First-principles data

| Compound | Case | Theory | Remark | Energy of the minority-spin conduction band edge relative to the majority-spin edge [eV] |
|---|---|---|---|---|
| hexagonal SiC (4H, P6₃mc) with 1.3×10²¹ Be atoms/cm³ occupying 2.78% of the Si positions | periodically repeated neutral dopants, h site coordinated by 4 C, r2SCAN lattice constants of the pristine host, site symmetry 3m, no SOC | HSE06 on r2SCAN geometries | not checked against measurements; another form is close in energy, and other methods may prefer it; unreliable, as the coarse k-mesh may polarize the carriers falsely; its carriers are neither clearly free nor bound | 0.005 |